Calculated properties

Ru2NbTi (space group Fm-3m)
functional: PBEsol with the coupling to phonons
Sommerfeld coefficient: 23.74 mJ/(mol K²)

SrTl2 (space group P63/mmc)
functional: r2SCAN with the coupling to phonons
electronic specific heat coefficient γ calculated with r2SCAN: 1.91 mJ/(mol K²)

Sn2CdMgP4 (space group I-4)
functional: r2SCAN+rVV10
mass density: 4.14 g/cc
decomposition energy ΔEd (compound minus competing phases): -1 meV/atom
atomisation energy per atom: 3.32 eV per atom

Al2NbLi (space group I4/mmm)
functional: r²SCAN
formation energy: -0.09 eV per atom

GaSrGeH (space group P3m1)
functional: G0W0@r2SCAN (with r2SCAN's spin-orbit coupling added)
calculated spin-orbit-corrected G0W0 minimum direct gap: 1.45 eV
calculated Eg,dir − Eg (G0W0+SOC): 0.21 eV

ThW2SiC (space group Cmcm)
functional: r²SCAN
formation energy: -0.43 eV per atom

FeYSi (space group P4/nmm)
functional: PBE
formation energy: -0.65 eV per atom

hafnium oxysulfide (space group P213)
functional: rev-vdW-DF2
volume: 15.2 Å^3/atom

PtMgGe (space group Pnma)
functional: r2SCAN, from the optical spectrum
ħω_p (Drude): 4.88 eV

Tc2TaSi (space group Fm-3m)
functional: LDA
TD-DFT optical penetration depth δp at λ = 30.4 nm: 8.6 nm
TD-DFT optical penetration depth δp at λ = 58.4 nm: 6.8 nm
reflectivity at 30.4 nm (TDDFT): 1.9 %
reflectivity at 58.4 nm (TDDFT): 34.4 %

YBi3O2S4 (space group P4mm)
functional: r2SCAN+rVV10
remark: or more
maximum directional electron effective mass: 50 mₑ
largest principal effective mass of holes: 50 mₑ

Mn3GeS4 (space group I4/mmm)
functional: r2SCAN+rVV10
net spin moment: 0.00 μB/atom

GaRb2Cl7 (space group P21/m)
functional: HSE06
formation energy: -1.40 eV per atom

rock-salt lanthanum nitride, (100) surface plane
functional: r2SCAN+rVV10
IP: 3.02 eV

Na6CdO4 (space group P42/nmc)
functional: r²SCAN
volume: 14.4 Å^3/atom

lithium titanium silicate (space group Pmn21)
functional: r²SCAN
clamped-ion dielectric permittivity ε(∞): 3.34
min. optical phonon freq.: 39 cm^-1
highest phonon frequency at Γ with the non-analytical term correction: 1054 cm^-1